Calculated properties

crystal; symmetry; case; method; remark; result
cassiterite (SnO2); -; point defect Bi(Sn), net spin 1 μB at charge 0 and 0 μB at charge -1; r2SCAN + one-dimensional multiphonon theory with HSE06 coupling; "other routes probably dominate; such values missed their lab check badly, and real capture can be far faster"; direct multiphonon capture cross-section at 300 K (hole capture at charge -1) 1.8e-19 cm²
wurtzite GaN; P63mc; F on N's site next to Sc on Ga's site, net spin 1 μB at charge +1 and 0 μB at charge 0; DD-r2SCAN + one-dimensional multiphonon theory with HSE06 coupling; "one charge is never the lowest (negative U); it has rearranged away from the named sites; such values missed their lab check badly, and real capture can be far faster"; direct multiphonon capture cross-section at 300 K (hole capture at charge 0) 7.8e-21 cm²
tetragonal SrTiO3; -; point defect Mg(Ti), net spin 1 μB at charge -1 and 0 μB at charge -2; HSE06 + one-dimensional multiphonon theory; "one charge is never the lowest (negative U); depends on the cell's size; may include a distortion of the host itself; such values missed their lab check badly, and real capture can be far faster"; "direct multiphonon capture cross-section at 300 K (electron capture at charge -1) 4.4e-21 cm²; direct multiphonon capture cross-section at 150 K (electron capture at charge -1) 4.3e-22 cm²; direct multiphonon capture cross-section at 450 K (electron capture at charge -1) 3e-20 cm²; direct multiphonon capture coefficient at 300 K (electron capture at charge -1) 5.1e-14 cm³/s; activation energy of the capture cross-section near 300 K (electron capture at charge -1) 0.12 eV"
4H-SiC; P63mc; Va(C)-Al(Si), on the hexagonal site of C and the quasi-cubic site of Si, net spin 0 μB at charge +1 and 1 μB at charge 0, in a metastable form at charge +1; HSE06 + one-dimensional multiphonon theory; "other routes probably dominate; such values missed their lab check badly, and real capture can be far faster"; "direct multiphonon capture cross-section at 300 K (hole capture at charge 0) 2.1e-23 cm²; direct multiphonon capture cross-section at 150 K (hole capture at charge 0) 6.3e-24 cm²; direct multiphonon capture cross-section at 450 K (hole capture at charge 0) 1.1e-22 cm²; direct multiphonon capture coefficient at 300 K (hole capture at charge 0) 1.9e-16 cm³/s; activation energy of the capture cross-section near 300 K (hole capture at charge 0) 0.08 eV"
monoclinic ZrO2; P21/c; point defect N(O), on the O site with 3 Zr neighbours at a mean 2.09 Å, net spin 0 μB at charge +3 and 1 μB at charge +2, in a metastable form at charge +2; r2SCAN + one-dimensional multiphonon theory with HSE06 coupling; "one charge is never the lowest (negative U); the spin is unsure; a lower electronic state was found; one vibration describes it poorly; the host also self-traps holes; the repulsion is overstated; such values missed their lab check badly, and real capture can be far faster"; direct multiphonon capture cross-section at 300 K (hole capture at charge +2) 1.4e-21 cm²
diamond (C); -; point defect Sc(C), net spin 0 μB at charge +1 and 1 μB at charge 0; DD-r2SCAN + one-dimensional multiphonon theory with HSE06 coupling; "the spin is unsure; may be a broken-symmetry spin state; from an extrapolated curve; such values missed their lab check badly, and real capture can be far faster"; direct multiphonon capture cross-section at 300 K (hole capture at charge 0) 1e-21 cm²
molybdenite (MoS2); P63/mmc; point defect Re(Mo), net spin 0 μB at charge +1 and 1 μB at charge 0; HISS + one-dimensional multiphonon theory with HSE06 coupling; "the carrier changes its orbital on the way; other routes probably dominate; such values missed their lab check badly, and real capture can be far faster"; direct multiphonon capture cross-section at 300 K (hole capture at charge 0) 1.4e-20 cm²
zinc oxide (ZnO); -; Va(O)-S(O), net spin 0 μB at charge +2 and 1 μB at charge +1, in a metastable form at charge +1; DD-r2SCAN + one-dimensional multiphonon theory with HSE06 coupling; "one charge is never the lowest (negative U); from an extrapolated curve; near or past the s-wave limit, so it only shows fast capture; such values missed their lab check badly, and real capture can be far faster"; direct multiphonon capture cross-section at 300 K (electron capture at charge +2) 6.4e-12 cm²
HfZrO4; Pc; Al on Zr's site next to interstitial H, net spin 1 μB at charge -1 and 0 μB at charge -2, in a metastable form at charge -1; DD-r2SCAN + one-dimensional multiphonon theory with HSE06 coupling; "one charge is never the lowest (negative U); the host also self-traps holes; depends on where the coupling is taken; such values missed their lab check badly, and real capture can be far faster"; direct multiphonon capture cross-section at 300 K (hole capture at charge -2) 4.6e-15 cm²
anatase TiO2; I41/amd; Mn on Ti's site, net spin 2 μB at charge +1 and 3 μB at charge 0; HISS + one-dimensional multiphonon theory with HSE06 coupling; "the same atoms are lower as another defect; the spin is unsure; may be a broken-symmetry spin state; the host also self-traps holes; such values missed their lab check badly, and real capture can be far faster"; direct multiphonon capture cross-section at 300 K (hole capture at charge 0) 6.7e-15 cm²
Si; -; Ga(Si)-Au(Si), net spin 2 μB at charge 0 and 1 μB at charge -1; HSE06 + one-dimensional multiphonon theory; "the spin is unsure; from an extrapolated curve; other routes probably dominate; such values missed their lab check badly, and real capture can be far faster"; "direct multiphonon capture cross-section at 300 K (electron capture at charge 0) 1.6e-19 cm²; direct multiphonon capture cross-section at 150 K (electron capture at charge 0) 3.4e-21 cm²; direct multiphonon capture cross-section at 450 K (electron capture at charge 0) 9.7e-19 cm²; direct multiphonon capture coefficient at 300 K (electron capture at charge 0) 3.4e-12 cm³/s; activation energy of the capture cross-section near 300 K (electron capture at charge 0) 0.13 eV; direct multiphonon capture cross-section at 300 K (hole capture at charge -1) 2.7e-21 cm²"
β-Si3N4; -; Va(N)-O(N), on the N site with 3 Si neighbours at a mean 1.73 Å and the N site with 3 Si neighbours at a mean 1.74 Å, net spin 0 μB at charge +2 and 1 μB at charge +1, in a metastable form at charge +2; DD-r2SCAN + one-dimensional multiphonon theory with HSE06 coupling; "one charge is never the lowest (negative U); the pair isn't bound at some charges; other routes probably dominate; depends on where the coupling is taken; such values missed their lab check badly, and real capture can be far faster"; direct multiphonon capture cross-section at 300 K (hole capture at charge +1) 3.1e-22 cm²
β-Ga2O3; C2/m; Va(Ga)-N(O), on the Ga site with 4 O neighbours at a mean 1.84 Å and the O site with 3 Ga neighbours at a mean 1.87 Å, net spin 0 μB at charge +2 and 1 μB at charge +1; HISS + one-dimensional multiphonon theory with HSE06 coupling; "one charge is never the lowest (negative U); the same atoms are lower as another defect; it has rearranged away from the named sites; from an extrapolated curve; such values missed their lab check badly, and real capture can be far faster"; direct multiphonon capture cross-section at 300 K (electron capture at charge +2) 9e-15 cm²
indium gallium zinc oxide (InGaZnO4); P2/m; Va(In)-Sn(Ga), with its cations ordered, on the In site with 6 O neighbours at a mean 2.19 Å, net spin 2 μB at charge 0 and 1 μB at charge -1; HISS + one-dimensional multiphonon theory with HSE06 coupling; "one charge is never the lowest (negative U); the same atoms are lower as another defect; from an extrapolated curve; such values missed their lab check badly, and real capture can be far faster"; direct multiphonon capture cross-section at 300 K (electron capture at charge 0) 1.4e-18 cm²
monoclinic HfO2; -; Va(O)-N(O), on the O site with 4 Hf neighbours at a mean 2.20 Å and the O site with 3 Hf neighbours at a mean 2.08 Å, net spin 0 μB at charge +1 and 1 μB at charge 0; HISS + one-dimensional multiphonon theory with HSE06 coupling; "other routes probably dominate; such values missed their lab check badly, and real capture can be far faster"; direct multiphonon capture cross-section at 300 K (electron capture at charge +1) 4.1e-16 cm²
aluminum nitride (AlN); -; Va(N)-Ge(Al), net spin 0 μB at charge -2 and 1 μB at charge -3; DD-r2SCAN + one-dimensional multiphonon theory with HSE06 coupling; such values missed their lab check badly, and real capture can be far faster; direct multiphonon capture cross-section at 300 K (electron capture at charge -2) 3.4e-20 cm²
α-quartz SiO2; P3221; Zr on Si's site next to interstitial O, net spin 1 μB at charge +1 and 0 μB at charge 0; HSE06 + one-dimensional multiphonon theory; "it has rearranged away from the named sites; one vibration describes it poorly; near or past the s-wave limit, so it only shows fast capture; such values missed their lab check badly, and real capture can be far faster"; "direct multiphonon capture cross-section at 300 K (hole capture at charge 0) 1.8e-14 cm²; direct multiphonon capture cross-section at 150 K (hole capture at charge 0) 2.7e-14 cm²; direct multiphonon capture cross-section at 450 K (hole capture at charge 0) 1.4e-14 cm²; direct multiphonon capture coefficient at 300 K (hole capture at charge 0) 1e-07 cm³/s; activation energy of the capture cross-section near 300 K (hole capture at charge 0) -0.02 eV"
rutile GeO2; -; point defect Ru(Ge), net spin 2 μB at charge 0 and 1 μB at charge -1; HSE06 + one-dimensional multiphonon theory; "other routes probably dominate; such values missed their lab check badly, and real capture can be far faster"; "direct multiphonon capture cross-section at 300 K (electron capture at charge 0) 3.6e-23 cm²; direct multiphonon capture cross-section at 150 K (electron capture at charge 0) 5.2e-23 cm²; direct multiphonon capture cross-section at 450 K (electron capture at charge 0) 2.9e-23 cm²; direct multiphonon capture coefficient at 300 K (electron capture at charge 0) 8.1e-16 cm³/s; activation energy of the capture cross-section near 300 K (electron capture at charge 0) -0.01 eV"